NaLiIr2O4 (sodium lithium iridium oxide) (space group P2/m, monoclinic), +2.4% biaxial strain parallel to (010), zero out-of-plane strain
functional: HSE06@PBE
calculated lowest direct band-gap energy E_dir: 2.835 eV

LiTaO3 (lithium tantalum oxide) (space group P4/mbm, tetragonal)
functional: LDA
calculated lowest direct band-gap energy E_dir: 2.620 eV
measured: LiTaO3 (R3c): smallest direct gap 4.9 eV (298 K)